Simulation summary

Zr6C2N (P-3m1, #164) by r2SCAN -> surface energy of the most stable facet and termination 1.92 J m⁻², WF of the most easily formed facet in its most stable termination 4.45 eV
Fe3Pd8 (C2/m, #12) by r2SCAN+rVV10 -> surface energy of the most stable facet and termination 1.91 J m⁻², WF of the most easily formed facet in its most stable termination 4.97 eV
monoclinic tantalum(IV) telluride (C2/m, #12) by r2SCAN+rVV10 -> surface energy of the most stable facet and termination 0.22 J m⁻², WF of the most easily formed facet in its most stable termination 4.93 eV
Sc7ZrN8 (Fm-3m, #225) by r2SCAN -> surface energy of the most stable facet and termination 1.42 J m⁻², WF of the most easily formed facet in its most stable termination 2.48 eV
SrMg9Pt2 (I41/amd, #141) by PBEsol -> surface energy of the most stable facet and termination 0.69 J m⁻²
cubic dititanium carbide by r2SCAN -> surface energy of the most stable facet and termination 2.31 J m⁻², WF of the most easily formed facet in its most stable termination 4.66 eV
ullmannite-type NiSbSe by r2SCAN+rVV10 -> surface energy of the most stable facet and termination 0.64 J m⁻²
LaZnSbO (P4/nmm, #129) by r2SCAN -> surface energy of the most stable facet and termination 0.54 J m⁻²
Ti3NbC4 (Cmmm) by r2SCAN+rVV10 -> surface energy of the most stable facet and termination 1.84 J m⁻², WF of the most easily formed facet in its most stable termination 3.90 eV
BaRhAs (P213, #198) by r2SCAN+rVV10 -> surface energy of the most stable facet and termination 0.85 J m⁻²
Sc4SbTe4 (C2/m, #12) by r2SCAN+rVV10 -> surface energy of the most stable facet and termination 0.49 J m⁻², WF of the most easily formed facet in its most stable termination 4.35 eV
Mn3Pt (P-4m2, #115) by r2SCAN -> surface energy of the most stable facet and termination 1.66 J m⁻², WF of the most easily formed facet in its most stable termination 4.48 eV
PaTc2Sn (Fm-3m, #225) by r2SCAN -> surface energy of the most stable facet and termination 1.16 J m⁻²
Zr2FeGe2 (C2/m) by r2SCAN -> surface energy of the most stable facet and termination 1.25 J m⁻², WF of the most easily formed facet in its most stable termination 4.50 eV
Cu6Zn3Al (P21/m, #11) by r2SCAN -> surface energy of the most stable facet and termination 1.31 J m⁻², WF of the most easily formed facet in its most stable termination 4.45 eV
Fe9Co7 (Pm-3m) by r2SCAN -> surface energy of the most stable facet and termination 2.71 J m⁻², WF of the most easily formed facet in its most stable termination 4.91 eV
W2Be (I4/mcm, #140) by r2SCAN -> surface energy of the most stable facet and termination 3.44 J m⁻², WF of the most easily formed facet in its most stable termination 4.96 eV
Ba4Pd3Cu (Pmm2, #25) by r2SCAN -> surface energy of the most stable facet and termination 0.39 J m⁻², WF of the most easily formed facet in its most stable termination 2.19 eV
Ta4Nb5W2 (P-1, #2) by r2SCAN -> surface energy of the most stable facet and termination 2.45 J m⁻², WF of the most easily formed facet in its most stable termination 3.86 eV
Ta2Pd (Fmmm) by r2SCAN+rVV10 -> surface energy of the most stable facet and termination 1.91 J m⁻², WF of the most easily formed facet in its most stable termination 4.17 eV
MnFe2Sn3 (Cmmm, #65) by r2SCAN -> surface energy of the most stable facet and termination 0.47 J m⁻², WF of the most easily formed facet in its most stable termination 4.58 eV
Th2OsGe (P21/m, #11) by r2SCAN+rVV10 -> surface energy of the most stable facet and termination 1.26 J m⁻², WF of the most easily formed facet in its most stable termination 2.87 eV
ZrCoSi (Pnma, #62) by r2SCAN+rVV10 -> surface energy of the most stable facet and termination 2.20 J m⁻²
antiperovskite La3AlN by PBEsol -> surface energy of the most stable facet and termination 0.81 J m⁻², WF of the most easily formed facet in its most stable termination 2.74 eV
Zr3AsTe3 (P21/m) by r2SCAN+rVV10 -> surface energy of the most stable facet and termination 0.40 J m⁻², WF of the most easily formed facet in its most stable termination 4.42 eV
Sc3ZnN (Pm-3m, #221) by r2SCAN -> surface energy of the most stable facet and termination 1.31 J m⁻², WF of the most easily formed facet in its most stable termination 2.89 eV
Zr2CSe MAX phase by r2SCAN -> surface energy of the most stable facet and termination 1.45 J m⁻², WF of the most easily formed facet in its most stable termination 5.02 eV
Hf5ZrN5 (C2/m, #12) by r2SCAN -> surface energy of the most stable facet and termination 1.68 J m⁻², WF of the most easily formed facet in its most stable termination 2.73 eV
Ti8N5 (P-4m2) by r2SCAN -> surface energy of the most stable facet and termination 1.65 J m⁻²
TiTa6W5 (P2/m, #10) by r2SCAN -> surface energy of the most stable facet and termination 2.38 J m⁻², WF of the most easily formed facet in its most stable termination 4.58 eV
Y2RuIn (Fm-3m, #225) by r2SCAN -> surface energy of the most stable facet and termination 0.95 J m⁻², WF of the most easily formed facet in its most stable termination 2.81 eV
Sc3CuGa2 (P-3m1, #164) by r2SCAN -> surface energy of the most stable facet and termination 1.34 J m⁻²